First-principles data

[r2SCAN meta-GGA] WC-type MoN, shear strain of +3.6% between the [11-20] and [0001] directions: lowest zone-centre optic mode frequency (negative when imaginary) = 451.3 cm^-1
[DFT (PBEsol)] cubic LiCuSe (F-43m): mean atomic volume = 15.9 A^3/atom
[HSE06+D3(BJ)] monoclinic V2CdCl6 (C2/m) (remark: not the ground state; without LO-TO splitting): maximum zone-center phonon frequency (no LO-TO splitting) = 295 cm^-1
[WC] cubic NaLiSeO4 (F-43m): mean atomic volume = 19.0 A^3/atom
[rVV10] trigonal Zr3SSe5 (P3m1), +2% (0001) biaxial strain: ΔE vs. the undeformed cell = 7.915 meV/atom, mean in-plane stress (negative in compression) = 2.403 GPa
[HSE06 hybrid DFT] chalcopyrite CuGaS2, (001) biaxial strain, ε∥ = +1.5%, ε⊥ = 0: lowest zone-centre optic mode frequency (negative when imaginary) = 78.81 cm^-1
[rVV10] trigonal ZrMo2Se8 (P-3m1): calculated min. direct gap = 0.311 eV
[HISS+SOC] orthorhombic Al4BSb5 (Imm2): calculated energy band gap = 1.13 eV
[r2SCAN meta-GGA] HfZrO4 (Pmn21), -3% uniaxial strain along [100]: calculated min. direct gap = 3.310 eV
[PET-OMat-S+D3(BJ) (machine-learned potential)] monoclinic Al2SeS (Cm): bulk modulus = 22 GPa
[HSE06 hybrid DFT] Cu2TiF6 (P-31m): mean atomic volume = 12.4 A^3/atom
[r2SCAN meta-GGA] cubic Li3SbO4 (P-43n): GH = 23.19 GPa, isotropic Young's modulus in the Voigt–Reuss–Hill (VRH) scheme = 61.95 GPa, elastic constant C11 = 132.9 GPa, elastic constant C12 = 27.82 GPa, elastic constant C44 = 12.44 GPa, highest zone-center phonon frequency of the computed cell = 746.1 cm^-1
[HSE06+D3(BJ)] rhombohedral Al2TeSe (R3m), lattice parameters set to Ga2TeSe values: calculated min. direct gap = 1.843 eV
[PET-OMat-S (machine-learned potential)] orthorhombic InGa2AlAs4 (Amm2), -2% uniaxial deformation along [100] (remark: without LO-TO splitting): maximum zone-center phonon frequency (no LO-TO splitting) = 339 cm^-1
[HSE06 hybrid DFT] orthorhombic Nb4Ta4SiGe3 (Amm2) (remark: doubtful): density of states within about 0.4 eV of the Fermi energy = 0.410 states/eV per atom
[r2SCAN meta-GGA] cubic Ir7Al (Fm-3m): resistivity ρ at 300 K = 8.8 micro-ohm cm